{"compound": "wz-GaN:Mg,Nb with 16.7% Mg and 8.33% Nb as percentages of all cation sites", "system": "σ = 0, single SQS configuration, Ga36Mg8Nb4N48", "method": "HSE", "remark": "the same calculation in r2SCAN+rVV10 missed its lab check", "εxx^∞ (x ⊥ c)": 5.27, "high-frequency dielectric constant parallel to the c axis": 5.40}
{"compound": "methyl-terminated amorphous SiO2 with residual OH (2.8 Si-CH3 and 1.4 OH per nm²), a model of SiOCH", "system": "(ethylcyclopentadienyl)(pyrrolyl)ruthenium adsorbed on a full inhibitor layer of (dimethylamino)trimethylsilane (bound by SiMe3(NMe2) + H* → SiC3H9* + C2H7N; 0.7 per nm²), 1.45 nm² supercell", "method": "ωB97M-V//r2SCAN+rVV10", "remark": "not checked against measurements; one patch of a glass that a learned potential made; the slab may have a lower form", "adsorption energy of the intact molecule, negative when bound [eV]": -0.78}
{"compound": "MoO2I2* dissociation to MoOI2* + O* at the (321) surface of molybdenum", "method": "harmonic transition-state theory on r2SCAN+rVV10//rev-vdW-DF2", "remark": "the same calculation in rev-vdW-DF2 missed its lab check on barriers; it probably has a faster way to split; further bonds break past the saddle", "log10 kf(200 °C) in s⁻¹": 10.6, "log10 kf(300 °C) in s⁻¹": 11.0, "log10 kf(400 °C) in s⁻¹": 11.2, "reactive sticking coefficient at 300 °C (log10)": 0.0}
{"compound": "CHCOH adsorbed on the Cu (111) facet", "method": "RPBE//rev-vdW-DF2", "remark": "the same calculation in rev-vdW-DF2 missed its lab check", "E_ads (negative if bound) [eV]": -1.14, "E_f [CH4(g)/H2O(g)/H2(g) reference] [eV]": 4.50}
{"compound": "thermal ALD of CoSi2 on Si-terminated CoSi2(111) from Co2(CO)8, then Si2H6", "system": "doses: 10 Pa for 2 s then 100 Pa for 10 s, with 5 s purges", "method": "a mean-field microkinetic model on RPBE//rev-vdW-DF2 (worse than guessing on published processes)", "remark": "this model missed its lab check; growth from the precursor alone may be false; the model has no sink for the precursor's carbon, so any that stays limits growth; unlimited, CVD-like growth from an endless supply of gas", "net per-cycle Co growth at 400 °C [atoms/nm²]": 8.4, "net per-cycle Si growth at 400 °C [atoms/nm²]": 17}
{"compound": "the gas-phase dissociative ionization e⁻ + GaMe2(OiPr) → GaMe(OiPr)⁺ + CH3 + 2 e⁻", "method": "PBE0-D3(BJ)//ωB97X-D3(BJ)", "remark": "not checked against measurements", "thermodynamic threshold (T = 0 K) [eV]": 9.42}
{"compound": "Rh (elemental rhodium)", "space_group": "No. 225", "system": "free-standing 1.76 nm thick (111) film, thickness: 8 atomic layers, top-side adsorbate: ordered H at 8 atoms/nm², temperature: 300 K, transport direction: [10-1]", "method": "RPBE on rescaled r2SCAN geometries", "remark": "not checked against measurements; functionals differ widely on its moments; for the clean film: the relaxation wasn't fully converged", "G_bal/G_bal,clean along the same crystal direction": 0.939}
{"compound": "RhH(PF3)2* + H* → Rh(PF3)2* + H2* on RhAl(110) (Al/Rh termination)", "method": "r2SCAN+rVV10//rev-vdW-DF2", "remark": "the same calculation in rev-vdW-DF2 missed its lab check; a much lower path may exist; only an estimate, as no saddle converged", "transition-state energy relative to the separately adsorbed reactants [eV]": 1.75}
{"compound": "t-HfO2:Ca (P42/nmc) with 3.12% Ca on the cation sublattice and 1.56% charge-compensating V_O on the O sublattice", "system": "Hf31CaO63 SQS supercell, one configuration, matched to the polar phase's (111) plane at 0% biaxial strain, own lowest-energy orientation", "method": "r2SCAN+rVV10", "remark": "the tetragonal cell is distorted, and is tetragonal only on average", "effective coordination number of Ca": 6.5, "average first-shell bond length of Ca [angstrom]": 2.336, "effective coordination number of Hf": 6.6, "average first-shell bond length of Hf [angstrom]": 2.132, "effective coordination number of O": 3.4, "average first-shell bond length of O [angstrom]": 2.135}
{"compound": "zircon-type hafnium(IV) silicate", "system": "aluminum interstitial (Al_i), under the most favourable growth conditions for the dopant, Δμ_Al = -1.29 eV relative to the elemental phase", "method": "r2SCAN with HSE06 band edges", "remark": "a lower state may be missing; the guest may have taken a host atom's site; not checked against measurements", "defect formation energy ΔHD,q (q = -1, EF = EV) [eV]": 12.38, "defect formation energy ΔHD,q (q = -3, EF = EV) [eV]": 25.49}
{"compound": "amorphous In-Ga-Zn oxide (In:Ga:Zn = 1:3:2)", "system": "Ga atom (bonded to 5 O; to 4 O without the defect; 3.46 Å from the defect) at an O vacancy (charge +2; the missing O was bonded to 1 In and 2 Ga; nearest metals Ga at 2.2 Å, In at 2.6 Å, Ga at 3.0 Å, Zn at 3.4 Å and In at 3.5 Å)", "method": "HSE06 on r2SCAN geometries", "remark": "such values missed their lab check; a learned potential made the glass; includes a lasting rearrangement of the glass", "nuclear quadrupole coupling constant C_Q of ⁷¹Ga [MHz]": 12.8}
{"compound": "decomposition of surface-bound HCOOH to surface-bound COOH and H on Ru(0001) with 11.8 coadsorbed O atoms per nm²", "system": "surface cell area 1.02 nm²", "method": "harmonic transition-state theory on r2SCAN+rVV10//rev-vdW-DF2", "remark": "the same calculation in rev-vdW-DF2 missed its lab check on clean surfaces' barriers", "log10 kf(200 °C) in s⁻¹": 1.1, "log10 kf(300 °C) in s⁻¹": 2.9, "log10 kf(400 °C) in s⁻¹": 4.2, "log10(k_rev/s⁻¹) at 300 °C, per site at unit coverages": 4.9, "log10 of the reactive uptake coefficient at 300 °C, excluding site blocking by the layer": -6.4}
{"compound": "gas-phase dissociation furan → C4H3O (SMILES [c]1ccoc1) + H", "method": "PBE0-D3(BJ)//ωB97X-D3(BJ)", "remark": "not checked against measurements", "bond dissociation energy D_0 [eV]": 4.99}
{"compound": "3-atom Mo cluster on Si(100)-(2×1):F with one F on each dimer atom", "system": "best structure found, including reacted configurations", "method": "GGA-PBEsol", "remark": "the same calculation in r2SCAN+rVV10 missed its lab check; an atom lies within the surface; it reacts with the surface, and a lower structure may well be missing", "E_form per atom (vs. bulk metal) [eV]": 2.10, "cluster binding energy per atom with respect to atoms in vacuum (> 0 if bound) [eV]": 5.02}
{"compound": "the gas-phase dissociative electron attachment e⁻ + SiOBr → SiBr + O⁻", "method": "CCSD(T)//ωB97X-D3(BJ)", "remark": "not checked against measurements", "thermodynamic threshold (T = 0 K) [eV]": 4.18}
{"compound": "a-In–Ga–Zn–O with cation ratio In:Ga:Zn = 5:1:3", "system": "O atom (bonded to 2 In and 2 Zn; 3.14 Å from the defect) at an O vacancy (charge +2; the missing O was bonded to 3 In and 1 Zn; nearest metals In at 2.3 Å, In at 2.7 Å, Zn at 2.7 Å, In at 2.8 Å and In at 3.4 Å)", "method": "r²SCAN", "remark": "such values missed their lab check; a learned potential made the glass; includes a lasting rearrangement of the glass", "C_Q(¹⁷O) [MHz]": 3.09, "asymmetry parameter η of the electric field gradient tensor": 0.43}